Computed values

crystal & symmetry & case & method & remark & result \\
\hline
amorphous oxide with a metal composition of In:Ga:Zn = 3:1:2 & - & O atom (of those within 4 Å) whose 1s level changes most at an O vacancy holding two H (charge 0) & r²SCAN ΔSCF & not checked against measurements; a learned potential made the glass; some sites include a lasting rearrangement of the glass & mean shift in O 1s core-electron binding energy (ΔCEBE) across 8 sites, measured from the oxygen average in the defect-free film -0.09 eV; XPS binding-energy shift of O 1s from the oxygen average in the defect-free film (lowest value among 8 sites) -0.64 eV; highest of 8 site-resolved oxygen 1s binding-energy shifts, with the oxygen mean in the defect-free film taken as zero 0.48 eV; O 1s binding energy shift scatter (1σ, 8 sites) 0.39 eV \\
elementary step SiH₃Cl* → SiH₂Cl* + H* on the Si termination of NiSi₂(111) at 9.5 nm⁻² Cl precoverage & - & 1.15 nm² cell & harmonic transition-state theory on r²SCAN+rVV10//rev-vdW-DF2 & the same calculation in rev-vdW-DF2 missed its lab check on clean surfaces' barriers; the surface itself rearranges; the layer rearranges into a higher form than its reference, and a lower one may exist & log10 k_f(200 °C) in s⁻¹ -8.6; log10 k_f(300 °C) in s⁻¹ -5.1; log10 k_f(400 °C) in s⁻¹ -2.7; log10 of the reverse reaction rate per site in s⁻¹ at unit coverages and 300 °C 2.9; log₁₀ of the reaction probability per gas-surface collision at 300 °C, without blocking by the layer -17.9 \\
vitreous GeO₂ & - & one NH3 molecule, at one cell's bottleneck, in a ring of 11 Ge and 11 O atoms, centred 2.21 Å from the nearest atom of the undisturbed glass, closest contact H to O 1.84 Å & transition-state theory on r²SCAN+rVV10 & not checked against measurements; a learned potential made the glass; a lower path may be missing; uncertain by an order of magnitude or more; a real film may be far more permeable & log_10 of the 200 °C dilute-gas permeability through that cell, expressed in mol s⁻¹ m⁻¹ Pa⁻¹ -18.1; log_10 of the 400 °C dilute-gas permeability through that cell, expressed in mol s⁻¹ m⁻¹ Pa⁻¹ -17.2 \\
CuBr (110) surface & - & top Cu atom (originally bonded to 3 Br) carrying 2 CO, 1.78 nm² cell & r²SCAN+rVV10 & a state may be metastable; the whole slab distorted, so it may not be the real surface & Bader charge q of the copper atom 0.56 e; total net charge on the ligands (Bader) -0.36 e; outward movement of the Cu atom 1.29 Å; shortest bond length between the Cu atom and the surface 2.37 Å; remaining surface coordination of the Cu atom, ligands excluded 1 \\
reaction MoI* → Mo* + I* on Si-terminated Mo₃Si(110) precovered with 11.8 Si per nm² & - & 1.35 nm² cell & rev-vdW-DF2 & the barrier may be too high, as the path starts above the reactants' lowest state; the surface itself rearranges & Mo-I separation at the saddle point for the dissociating bond 3.63 Å; magnitude of the TS imaginary frequency with the slab atoms held fixed 32 cm^-1; net Bader charge on the adsorbate in the activated complex -0.15 e; ZPE difference between transition state and initial state -0.01 eV \\
tungsten monocarbide & P6̄m2, No. 187 & Be solute, rich limits set by the pure elements or spontaneous vacancies, ignoring other compounds & DFT (r2SCAN) & this method missed its lab check & Q (V_C mechanism, equilibrium, W-rich, from the most stable site) 7.80 eV; equilibrium E_a for C-vacancy-assisted diffusion from the ground-state site, C-rich 8.72 eV \\
m-hafnium dioxide & - & W_Hf-Y_Hf complex, charge 0, spin 1/2, about C1 symmetry, nucleus: Hf with 7 O at 2.04 to 2.33 Å, 3.42 Å from the atom with the most spin & hybrid DFT (HSE06) & - & local spin population from Voronoi analysis 0.007 electrons; integrated d spin density inside the atomic PAW sphere 0.007 electrons \\
Al(CH₃CH)(C₂H₅)₂···OH complex in the exit channel of the gas-phase abstraction reaction between Al(C₂H₅)₃ and atomic oxygen & - & triplet & ωB97X-D3(BJ) & - & entropy relative to the separated reactants at 298 K and 1 bar -91.6 J/(mol K); length of the additional Al-O bond between the two reactants 1.72 Å; MBO(Al–O) for the additional bond between reactants 1 and 2 1.16; overall charge on the first reactant's atoms by Hirshfeld (stockholder) partitioning 0.42 e; α minus β electron population on the first reactant's atoms 1.97 \\
anatase TiO2 with 3 Sb for Ti and 1 Li for Ti in 16 formula units & - & lowest arrangement found, stress-free, space group C2 & r²SCAN+rVV10 & not checked against measurements & average Ti bond length 1.943 Å; effective coordination number of Ti 5.8; average Sb bond length 1.967 Å; effective coordination number of Sb 6; average Li bond length 2.071 Å; effective coordination number of Li 5.7 \\
the gas-phase ligand exchange WBr5 + AlH(CH3)2 → WHBr4 + Al(CH3)2Br & - & - & PW6B95-D3(BJ)//ωB97X-D3(BJ) & not checked against measurements; strong spin-orbit coupling is left out & ΔH_rxn at 298 K -88.5 kJ mol⁻¹ \\
H interstitial near the SiO₂–Ge(001) interface & - & 1.0 Å into the amorphous SiO2 from interface 2, bonded to 1 O at charge +1, bonded to 1 O at charge -1, Fermi level at the VBM of Ge, against H2 molecules & DFT (r2SCAN) & one site in one model; the H stays a proton, with its electrons on the stack's own atoms; not checked against measurements & formation energy for a defect charge of 0 0.65 eV \\
amorphous LaAlO3 & - & reaction La-O + CH3OH → La-OCH3 + H-O of one molecule with one La-O bond, lowest found in a search over such bonds & r²SCAN on r²SCAN+rVV10 geometries & the same calculation in r2SCAN+rVV10 missed its lab check on reaction energies; a learned potential made the glass; the search is unsure in glasses with a metal; the attacked bond doesn't fully break & reaction energy relative to the gas-phase molecule and the pristine glass (negative = exothermic) -0.86 eV \\
wurtzite ZnO:Ga with 12.5% cation-site substitution and 6.25% of cation sites vacant for charge compensation & - & stress-free, one quasi-random Zn39Ga6O48 cell & r²SCAN+rVV10 & - & crystal volume per cation-sublattice site 23.26 Å^3; unit-cell c/a ratio 1.598; average internal parameter u 0.3882 \\
diamond cubic elemental silicon & Fd3̄m, No. 227 & Au_Si-Mnᵢ complex, net spin 3 μB at charge +1 and 4 μB at charge 0 & HISS & may be a broken-symmetry spin state; such values missed their lab check & PL band width W(0 K) for electron capture by the +1 state 0.11 eV; luminescence band width at 0 K for capture of a hole by the defect with charge 0 0.11 eV \\
amorphous indium zinc oxide with an atomic In:Zn ratio of 5:1 & - & O atom (neighbours In at 2.14 Å (which has 6 O), In at 2.16 Å (6 O), In at 2.17 Å (5 O), In at 2.21 Å (5 O); 3.04 Å from the defect) at an O vacancy (charge 0; the missing O was bonded to 3 In; nearest metals In at 2.3 Å, In at 2.3 Å, In at 2.4 Å, In at 2.8 Å and In at 3.2 Å), 1 eV broadening, energy scale calibrated to ZnO's measured peak & LAK with a full core hole on r²SCAN geometries & such values missed their lab check; a learned potential made the glass & O K-edge onset energy (σ = 0.25 Mb) 531.48 eV; O K-edge XAS centroid (528–548 eV) 538.53 eV; E_peak (O K-edge XAS, peak 1 of 3) 533.6 eV; absorption peak position E_peak at the O K edge (peak 2 of 3) 537.6 eV; position of the 3rd of 3 oxygen K-edge X-ray absorption peaks 540.4 eV \\
CdTe (F-43m) with Br on 1.56% of the Te sites (2.3×10²⁰ cm⁻³) & - & periodic array of neutral dopants, at the undoped r2SCAN+rVV10 lattice, no spin-orbit coupling & DFT (r2SCAN) & the same calculation in HSE06 missed its lab check & calculated host band gap change from the same number of free electrons alone (jellium countercharge, no dopant atoms) -0.005 eV; optical band gap widening (undoped host, same electron concentration, jellium background) 0.846 eV; m*_e,opt of the undoped host at matched carrier density with jellium compensation 0.275 m0; unscreened plasma frequency of the undoped host with the same number of electrons in a jellium background 1.06 eV \\
amorphous In-Ga-Zn oxide (In:Ga:Zn = 2:3:1) & - & O atom (bonded to 2 In and 1 Ga at 1.79 to 2.11 Å), defect-free, quenched sample 8 & HSE06 on r²SCAN geometries & such values missed their lab check; a learned potential made the glass & C_Q (e²qQ/h) of ¹⁷O 5.92 MHz \\
amorphous In-Ga-Zn oxide (In:Ga:Zn = 3:2:1) & - & O atom (neighbours In at 2.02 Å (which has 5 O), In at 2.06 Å (5 O), In at 2.10 Å (6 O)), defect-free, quenched sample 7, 1 eV broadening, energy scale calibrated to ZnO's measured peak & LAK with a full core hole on r²SCAN geometries & not checked against measurements; a learned potential made the glass & oxygen K-edge photoabsorption cross section at peak 1 of 3 0.84 Mb; O K-edge XANES peak height (absolute cross section, 2nd of 3 peaks) 0.91 Mb; absolute height of the 3rd of 3 oxygen K-edge absorption peaks 0.39 Mb \\
amorphous indium zinc oxide with an atomic In:Zn ratio of 1:5 & - & Zn atom (bonded to 4 O; 3.57 Å from the defect) at an O vacancy (charge 0; the missing O was bonded to 4 Zn; nearest metals Zn at 1.7 Å, Zn at 1.8 Å, Zn at 1.9 Å, Zn at 2.1 Å and Zn at 3.2 Å) & DFT (r2SCAN) & such values missed their lab check; a learned potential made the glass; it may ionize in a larger cell & nuclear quadrupole coupling constant C_Q of ⁶⁷Zn -20.4 MHz; EFG tensor asymmetry 0.46 \\
amorphous gallium zinc oxide with an atomic Ga:Zn ratio of 1:1 & - & O atom (of a hydroxyl; neighbours Ga at 1.88 Å (which has 4 O), Zn at 1.99 Å (4 O); H at 0.985 Å; 0.99 Å from the defect) at interstitial H (charge -1; as a hydroxyl; nearest metals Zn at 2.4 Å, Ga at 2.5 Å, Ga at 2.6 Å, Zn at 2.6 Å and Ga at 2.9 Å) & LAK on r²SCAN geometries & such values missed their lab check; a learned potential made the glass; metals trap two of the electrons & C_Q (e²qQ/h) of ¹⁷O 6.51 MHz; EFG tensor asymmetry 0.84 \\
reaction Rh(cod)(Cp)* → Rh(cyclo[CH2CH2CHCHCH2CHCHCH])(Cp)* + H* on Rh(211) precovered with 7.3 CO per nm² & - & 1.78 nm² cell, cod: 1,5-cyclooctadiene & harmonic transition-state theory on r²SCAN+rVV10//rev-vdW-DF2 & the same calculation in rev-vdW-DF2 missed its lab check on clean surfaces' barriers; the barrier may be far too high, as the path may not begin at the reactant's lowest pose; the slab's lower magnetic state isn't used; may be too fast, as any rise to the separated fragments isn't counted & log₁₀ of the reaction probability per gas-surface collision at 300 °C, without blocking by the layer 0.0 \\
Ta2N & P-31m & Ca migration by the vacancy mechanism, on Ta's site, paired with a vacancy of Ta, rich limits set by the pure elements or spontaneous vacancies, ignoring other compounds & RPBE on r²SCAN geometries & the same calculation in r2SCAN missed its lab check; diffusion in real samples may be far faster & Q with thermal equilibrium vacancies (Ta-rich limit) 5.70 eV; Q with thermal equilibrium vacancies (N-rich limit) 4.52 eV \\
amorphous indium zinc oxide with an atomic In:Zn ratio of 2:1 & - & In atom (bonded to 4 O and 1 H; to 5 O without the defect; 1.93 Å from the defect) at an O vacancy holding one H (charge +1; as H on metal; the missing O was bonded to 1 In and 2 Zn; nearest metals Zn at 1.9 Å, In at 1.9 Å, Zn at 2.4 Å, In at 3.4 Å and In at 3.5 Å) & DFT (r2SCAN) & not checked against measurements; a learned potential made the glass; without the cell's charged background, about 0.2 eV higher per unit of positive charge; with the core hole its sign may differ & initial-state In 1s core-level binding energy shift relative to the In average in the defect-free film 0.60 eV; In 1s binding energy shift in the initial-state approximation, relative to the same atom without the defect 0.51 eV \\
regular Si–O bond near the SiO₂/GaN(11̄00) interface & - & 1.3 Å into the amorphous SiO2 from interface 1, total charge 0, reaction: Si-O + H2O → Si-OH + H-O & r²SCAN+rVV10 & one path at one site in one model; the bonds that change differ from those named; may include a change elsewhere in the stack; not checked against measurements & forward energy barrier 2.14 eV; barrier height for the reverse reaction 2.47 eV; ΔE_rxn -0.33 eV \\
(CH₃)₂NNH₂* → CH₃N(CH₂)NH₂* + H* on Mo(110) already carrying 10.7 × 10¹⁴ CO/cm² & - & 1.12 nm² cell & RPBE//rev-vdW-DF2 & the barrier may be too high, as the path starts above the reactants' lowest state; any barrier to entering the layer is left out; further bonds break past the saddle & transition-state energy relative to the gas-phase reactant 2.28 eV \\
vitreous Si₂N₂O & - & reaction Si-N + H2S → Si-SH + H-N of one molecule with one Si-N bond, at one 1.75 Å bond picked as typical, with the attacked Si bonded to 1 O and 3 N, and the leaving N to 3 Si at angles of 87° and 134° to the bond & transition-state theory on r²SCAN+rVV10 & not checked against measurements; a learned potential made the glass; the attacked bond doesn't fully break; no tunnelling or back reaction & log₁₀(k_0/s⁻¹) at 25 °C, with the zero-point term absorbed into the prefactor k_0 13.3; common logarithm of the rate constant in s⁻¹ at T = 400 °C, given a molecule neighboring the bond -15.2; log₁₀ of the pseudo-first-order rate constant per bond in s⁻¹, in equilibrium with gas at 1 bar and 400 °C -24.1; log₁₀(k_0/s⁻¹) at 400 °C, with the zero-point term absorbed into the prefactor k_0 12.7; common logarithm of the rate constant in s⁻¹ at T = 900 °C, given a molecule neighboring the bond -3.5; log₁₀ of the pseudo-first-order rate constant per bond in s⁻¹, in equilibrium with gas at 1 bar and 900 °C -11.8 \\
anatase TiO2 & I41/amd & Al on Ti's site next to Y on Ti's site, charge 0, atom: Al with 6 O at 1.80 to 2.02 Å, part of the defect & DFT (r2SCAN) & - & ground-state partial charge on aluminum from Bader analysis 2.52 e \\
wurtzite aluminium nitride & - & Zn_Al-V_Al complex, net spin 2 μB at charge 0 and 3 μB at charge -1 & DFT (r2SCAN) & the spin is unsure; may be a broken-symmetry spin state; such barriers missed their lab check, and real ones can be far lower & classical activation energy for hole capture at charge -1, from the CC diagram 0.16 eV; ΔE_b for h⁺ capture (Marcus), initial charge state -1 0.14 eV \\
amorphous In-Zn oxide (In:Zn = 1:3) & - & O atom (bonded to 1 In and 2 Zn; 1.86 Å from the defect) at an O vacancy holding two H (charge +2; as one H on metal and a hydroxyl; the missing O was bonded to 4 Zn; nearest metals Zn at 1.9 Å, Zn at 1.9 Å, Zn at 2.1 Å, Zn at 3.2 Å and Zn at 3.4 Å) & DFT (r2SCAN) & not checked against measurements; a learned potential made the glass; without the cell's charged background, about 0.2 eV higher per unit of positive charge; with the core hole its sign may differ & initial-state O 1s core-level binding energy shift relative to the O average in the defect-free film -0.01 eV; O 1s binding energy shift in the initial-state approximation, relative to the same atom without the defect 0.24 eV \\
m-zirconium oxide & - & Cl_O-Si_Zr complex, charge 0, spin 1/2, on the O site with 3 Zr at a mean 2.09 Å, about C1 symmetry, nucleus: Zr with 7 O at 2.07 to 2.27 Å, 3.18 Å from the atom with the most spin & PBEsol on HSE06 geometries & hardly checked against measurements for such a metal; this charge is never the stable one; the orbital term is left out, and may be large; the isotropic part lacks core polarization & ⁹¹Zr dipolar hyperfine term T (A∥ = a_iso + 2T) -6.68 MHz \\
regular Si atom (as a self-trapping site) near the interface of SiO2 on Si(001) & - & 4.0 Å into the amorphous SiO2 from interface 2, at a site bonded to 4 O & TASK & one site in one model; shallow levels aren't counted & defect charge stable across the Si bandgap 0.00 e \\
Si(001)/SiO₂/HfO₂ stack & - & Si atom (bonded to 4 O at 1.61 to 1.63 Å; 3.0 Å from the defect's centre; 1.1 Å into the amorphous SiO2 from the SiO2/HfO2 interface nearest the channel's upper face) at an O vacancy (charge 0; 0.9 Å into the amorphous SiO2 from the SiO2/HfO2 interface nearest the channel's upper face) in a stack & PBEsol ΔSCF on HSE06 geometries & atoms' shifts narrowly missed their lab check; one small model of the interface; includes a wider rearrangement of the stack; its carriers may lie in a trap of the stack's own; atoms move off their sites; a lower structure may be missing; the frozen core made Si's shifts 12% too large in test molecules; includes this model's interface dipole; not converged with the cell's size & silicon 2p core-electron binding energy relative to its average inside the Si with the defect absent 3.39 eV; initial-state Si 2p CLS vs. the mean line of the defect-free Si interior 1.38 eV \\